Calculated properties

Crystal, Space group, System, Functional, Remark, Result
monoclinic ZrO2, -, "C_i center, optimal growth conditions for doping, C at 0 eV on a chemical-potential scale where the pure element is 0", r²SCAN with HSE06 band edges, a lower state may be missing; not checked against measurements, formation energy E_f of the defect with charge -1 for a Fermi level at the top of the valence band 9.19 eV; formation energy E_f of the defect with charge -2 for a Fermi level at the top of the valence band 12.60 eV
ordered In0.5Al0.5P, P-4m2, "Bi_P center, best-case growth conditions for incorporation, μ_Bi = 0 eV and μ_P = -0.58 eV with the elemental standard states as zero", r²SCAN with HSE06 band edges, not converged with the cell's size; not checked against measurements, formation energy E_f of the defect with charge +1 for a Fermi level at the top of the valence band 0.87 eV
ordered Ga0.875Al0.125As, F-43m, "Gd_Ga center, ordered alloy, Wyckoff 24g, coordinated by 4 As at an average distance of 2.46 Å, most favourable growth limit, chemical potentials relative to the elemental phases of -3.61 eV (Gd) and -0.9 eV (Ga)", r²SCAN with HSE06 band edges, the guest's 4f shell is frozen; not checked against measurements, formation energy E_f of the defect with charge +2 for a Fermi level at the top of the valence band 3.17 eV; formation energy E_f of the defect with charge 0 for a Fermi level at the top of the valence band 2.42 eV; midgap formation energy 2.42 eV
yttrium aluminum nitride (YAl3N4), Cm, "B_i center, ordered alloy, chemical potentials referenced to the elemental phases", HSE, a lower state may be missing; not checked against measurements, formation energy E_f of the defect with charge +2 for a Fermi level at the top of the valence band -3.35 eV
argutite (GeO2), -, "Si_O center, using elemental reference phases for the atomic chemical potentials", HSE, an unsure finite-size correction; not checked against measurements, formation energy E_f of the defect with charge +6 for a Fermi level at the top of the valence band -7.21 eV
ordered Mg0.5Zn0.5O, Pmc21, "W_Zn center, chemically ordered alloy, growth conditions giving the lowest formation energy, Δμ(W) = -0.14 eV, Δμ(Zn) = 0 eV with respect to elemental W and Zn", r²SCAN with HSE06 band edges, the host itself is unstable; the chemical potentials are unsure; not checked against measurements, formation energy E_f of the defect with charge +2 for a Fermi level at the top of the valence band -3.12 eV; formation energy E_f of the defect with charge +1 for a Fermi level at the top of the valence band 0.56 eV; formation energy E_f of the defect with charge 0 for a Fermi level at the top of the valence band 4.30 eV
Bi3SbTe6, R-3m, "Li_i center, ordered alloy, under the most favorable growth conditions for the defect, Δμ_Li = -1.66 eV relative to the elemental phase", r²SCAN+rVV10 with HSE06 band edges, a lower state may be missing; not checked against measurements, formation energy E_f of the defect with charge +1 for a Fermi level at the top of the valence band -0.04 eV; midgap formation energy 0.31 eV
ordered Mg0.125Zn0.875Se, F-43m, "W_Zn center, ordered alloy, Wyckoff position 4b coordinated by 4 Se atoms at 2.47 Å on average, in the growth limit that minimizes the defect formation energy, with W and Zn chemical potentials of 0 and -0.79 eV referenced to the pure elements", r²SCAN with HSE06 band edges, an unsure finite-size correction; not checked against measurements, formation energy E_f of the defect with charge +4 for a Fermi level at the top of the valence band 1.14 eV; formation energy E_f of the defect with charge +3 for a Fermi level at the top of the valence band 0.85 eV
BiSbTe3, P2/m, "O on Te's site, an ordered alloy, on the 2n site with 1 Sb + 2 Bi neighbours at a mean 3.04 Å, in the growth that favours it most, with chemical potentials relative to the elements of -2.2 eV for O and 0 eV for Te", r²SCAN+rVV10 with HSE06 band edges, an unsure finite-size correction; a lower state may be missing; not checked against measurements, formation energy E_f of the defect with charge 0 for a Fermi level at the top of the valence band 1.50 eV; midgap formation energy 1.50 eV
luzonite-type Ga0.75Al0.25As, -, "Pt_Al center, ordered alloy, chemical potentials referenced to the elemental phases", HSE, a hybrid suits this metal reservoir poorly; not checked against measurements, formation energy E_f of the defect with charge +1 for a Fermi level at the top of the valence band 1.88 eV; formation energy E_f of the defect with charge -2 for a Fermi level at the top of the valence band 4.41 eV
ZrSiO4, I41/amd, "Er_Si center, best-case growth conditions for incorporation, μ_Er = -8.2 eV and μ_Si = -7.11 eV with the elemental standard states as zero", r²SCAN with HSE06 band edges, not converged with the cell's size; the guest's 4f shell is frozen; not checked against measurements, formation energy E_f of the defect with charge +3 for a Fermi level at the top of the valence band 2.37 eV; formation energy E_f of the defect with charge +2 for a Fermi level at the top of the valence band 2.77 eV; formation energy E_f of the defect with charge -1 for a Fermi level at the top of the valence band 7.27 eV; midgap formation energy 4.05 eV
ordered Ga0.75Al0.25P, P-43m, "Sb_Al center, chemically ordered alloy, growth conditions giving the lowest formation energy, Δμ(Sb) = 0 eV, Δμ(Al) = -1.49 eV with respect to elemental Sb and Al", r²SCAN with HSE06 band edges, not checked against measurements, formation energy E_f of the defect with charge +2 for a Fermi level at the top of the valence band -0.28 eV; formation energy E_f of the defect with charge +1 for a Fermi level at the top of the valence band 0.83 eV; formation energy E_f of the defect with charge 0 for a Fermi level at the top of the valence band 2.38 eV; formation energy E_f of the defect with charge -1 for a Fermi level at the top of the valence band 4.70 eV; formation energy E_f of the defect with charge -2 for a Fermi level at the top of the valence band 7.29 eV; midgap formation energy 1.97 eV
ferroelectric LiTaO3, -, "Ca_Ta center, best-case growth conditions for incorporation, μ_Ca = -5.98 eV and μ_Ta = -8.51 eV with the elemental standard states as zero", r²SCAN with HSE06 band edges, not checked against measurements, formation energy E_f of the defect with charge +1 for a Fermi level at the top of the valence band 4.50 eV; formation energy E_f of the defect with charge 0 for a Fermi level at the top of the valence band 6.22 eV; formation energy E_f of the defect with charge -1 for a Fermi level at the top of the valence band 8.09 eV; formation energy E_f of the defect with charge -3 for a Fermi level at the top of the valence band 10.38 eV; midgap formation energy 2.22 eV
Zn2SnO4, P4122, "P on Sn's site, in the growth that favours it most, with chemical potentials relative to the elements of -1.92 eV for P and 0 eV for Sn", r²SCAN with HSE06 band edges, not checked against measurements, formation energy E_f of the defect with charge +1 for a Fermi level at the top of the valence band -0.56 eV; midgap formation energy 1.07 eV
hafnium oxide (HfO2), Pca21, "Mn_i center, optimal growth conditions for doping, Mn at 0 eV on a chemical-potential scale where the pure element is 0", r²SCAN with HSE06 band edges, a lower state may be missing; an unsure finite-size correction; not checked against measurements, formation energy E_f of the defect with charge +4 for a Fermi level at the top of the valence band -7.36 eV
zinc-blende BP, F-43m, "Cr_i center, optimal growth conditions for doping, Cr at -0.51 eV on a chemical-potential scale where the pure element is 0", r²SCAN with HSE06 band edges, a lower state may be missing; the defect may not keep this charge in a larger cell; an unsure finite-size correction; not checked against measurements, formation energy E_f of the defect with charge +3 for a Fermi level at the top of the valence band 4.40 eV
ordered Hf0.5Zr0.5O2, Cmmm, "W_Zr center, best-case growth conditions for incorporation, μ_W = 0 eV and μ_Zr = -4.94 eV with the elemental standard states as zero", r²SCAN with HSE06 band edges, the host itself is unstable; the chemical potentials are unsure; not checked against measurements, formation energy E_f of the defect with charge -2 for a Fermi level at the top of the valence band 9.80 eV; formation energy E_f of the defect with charge -3 for a Fermi level at the top of the valence band 14.76 eV
ordered Mg0.25Zn0.75Se, P-43m, "Ar_i center, ordered alloy, under the most favorable growth conditions for the defect, Δμ_Ar = 0 eV relative to the elemental phase", r²SCAN with HSE06 band edges, a lower state may be missing; the guest may have taken a host atom's site; not checked against measurements, formation energy E_f of the defect with charge +2 for a Fermi level at the top of the valence band 2.07 eV
normal spinel MgAl2O4, -, "Co_i center, optimal growth conditions for doping, Co at 0 eV on a chemical-potential scale where the pure element is 0", r²SCAN with HSE06 band edges, a lower state may be missing; an unsure finite-size correction; not checked against measurements, formation energy E_f of the defect with charge +4 for a Fermi level at the top of the valence band -4.36 eV; formation energy E_f of the defect with charge +3 for a Fermi level at the top of the valence band -4.02 eV
Ge, -, "Cu_Ge center, best-case growth conditions for incorporation, μ_Cu = 0 eV and μ_Ge = 0 eV with the elemental standard states as zero", r²SCAN with HSE06 band edges, an unsure finite-size correction; not checked against measurements, formation energy E_f of the defect with charge 0 for a Fermi level at the top of the valence band 1.83 eV
As2Se3, C2/m, "Rh_As center, at the 4i position with 6 Se nearest neighbours, average bond length 2.68 Å, under the growth conditions giving the lowest formation energy, Δμ(Rh) = -1.76 eV, Δμ(As) = -0.31 eV vs. the elemental references", r²SCAN+rVV10 with HSE06 band edges, the defect may not keep this charge in a larger cell; not checked against measurements, formation energy E_f of the defect with charge +3 for a Fermi level at the top of the valence band 0.79 eV
GeAsSe, Pnna, "Te on Se's site, in the growth that favours it most, with chemical potentials relative to the elements of 0 eV for Te and -0.45 eV for Se", r²SCAN+rVV10 with HSE06 band edges, the defect may not keep this charge in a larger cell; not checked against measurements, formation energy E_f of the defect with charge +1 for a Fermi level at the top of the valence band 0.16 eV
1T-HfS2, P-3m1, "Br_S center, best-case growth conditions for incorporation, μ_Br = -1.53 eV and μ_S = -1.85 eV with the elemental standard states as zero", r²SCAN+rVV10 with HSE06 band edges, not checked against measurements, formation energy E_f of the defect with charge +1 for a Fermi level at the top of the valence band -1.41 eV; midgap formation energy -0.48 eV
InAl3P4, P-43m, "Zr on Al's site, an ordered alloy, in the growth that favours it most, with chemical potentials relative to the elements of -2.37 eV for Zr and -0.74 eV for Al", r²SCAN with HSE06 band edges + a polaron self-interaction correction, not checked against measurements, formation energy E_f of the defect with charge 0 for a Fermi level at the top of the valence band 2.47 eV
Aurivillius-phase SrBi2Ta2O9, Cmc21, "Er_Sr center, best-case growth conditions for incorporation, μ_Er = -6.69 eV and μ_Sr = -5.08 eV with the elemental standard states as zero", r²SCAN with HSE06 band edges + a hydrogenic model with r²SCAN's band mass, the guest's 4f shell is frozen; not checked against measurements, formation energy E_f of the defect with charge 0 for a Fermi level at the top of the valence band 1.53 eV
ordered GeSe0.75S0.25, P-1, "Cr_Ge center, ordered alloy, 2i, first shell of 1 S plus 2 Se averaging 2.53 Å, optimal growth conditions for this defect, elemental-referenced chemical potentials -1.76 eV for Cr and 0 eV for Ge", r²SCAN+rVV10 with HSE06 band edges, not checked against measurements, formation energy E_f of the defect with charge +1 for a Fermi level at the top of the valence band 1.20 eV; formation energy E_f of the defect with charge 0 for a Fermi level at the top of the valence band 1.44 eV; formation energy E_f of the defect with charge -1 for a Fermi level at the top of the valence band 2.58 eV; midgap formation energy 1.44 eV
cadmium telluride (CdTe), -, "Li_Cd center, best-case growth conditions for incorporation, μ_Li = -1.77 eV and μ_Cd = -1.03 eV with the elemental standard states as zero", r²SCAN+rVV10 with HSE06 band edges, not checked against measurements, formation energy E_f of the defect with charge +1 for a Fermi level at the top of the valence band 1.30 eV; formation energy E_f of the defect with charge -1 for a Fermi level at the top of the valence band 1.02 eV; midgap formation energy 0.24 eV
B-Nb2O5, C2/c, "Pt_i center, optimal growth conditions for doping, Pt at 0 eV on a chemical-potential scale where the pure element is 0", r²SCAN with HSE06 band edges, a lower state may be missing; not checked against measurements, formation energy E_f of the defect with charge +3 for a Fermi level at the top of the valence band -4.74 eV; formation energy E_f of the defect with charge +2 for a Fermi level at the top of the valence band -2.40 eV
ordered AlSb0.75As0.25, P-43m, "N_Sb center, chemically ordered alloy, growth conditions giving the lowest formation energy, Δμ(N) = -2.87 eV, Δμ(Sb) = 0 eV with respect to elemental N and Sb", r²SCAN+rVV10 with HSE06 band edges, the defect may not keep this charge in a larger cell; not checked against measurements, formation energy E_f of the defect with charge -1 for a Fermi level at the top of the valence band 4.45 eV
rhombohedral Bi2Se3, -, "O_Se center, at the 6c position, 3 × Bi at ⟨d⟩ = 2.85 Å, under the growth limit most favourable to the dopant (Δμ_O = -1.69 eV, Δμ_Se = 0 eV, zero = pure element)", r²SCAN+rVV10 with HSE06 band edges, not checked against measurements, formation energy E_f of the defect with charge +4 for a Fermi level at the top of the valence band 1.88 eV
ordered AlSb0.5As0.5, P-4m2, "Se_As center, chemically ordered alloy, growth conditions giving the lowest formation energy, Δμ(Se) = -1.65 eV, Δμ(As) = -1.22 eV with respect to elemental Se and As", r²SCAN+rVV10 with HSE06 band edges + a hydrogenic model with r²SCAN's band mass, not checked against measurements, formation energy E_f of the defect with charge 0 for a Fermi level at the top of the valence band 0.80 eV
ordered In0.125Al0.875N, Cm, "Li_Al center, ordered compound, not a random alloy, Wyckoff site 2a, 4 × N at d_avg = 1.91 Å, Δμi = 0 for every element i (relative to the pure element)", HSE, not checked against measurements, formation energy E_f of the defect with charge +3 for a Fermi level at the top of the valence band 5.41 eV; formation energy E_f of the defect with charge +2 for a Fermi level at the top of the valence band 5.69 eV